Simulation summary

Within RPBE on r2SCAN geometries, beryllium diffusion via vacancies in cubic Al1 Sc1 (Pm-3m) (substitutional on the Sc site, paired with V_Sc) (remark: the same calculation in r2SCAN missed its lab check; the whole cell distorts, so it may depend on the cell's size; may not be converged with the cell's size; an upper bound) is found to have a diffusion activation energy at constant vacancy concentration of 1.27 eV.